Calculated properties

Compound  Space group  Functional  Remark  Ba2TiRuO6–Ca2TiRuO6 mixing energy (P4/mmm endmembers as reference) [meV atom⁻¹]
RuTiCaBaO6  Pmmm  MACE-MPA-0 (machine-learned potential)  doubtful: the cell and its end members may not have kept one structure  5.122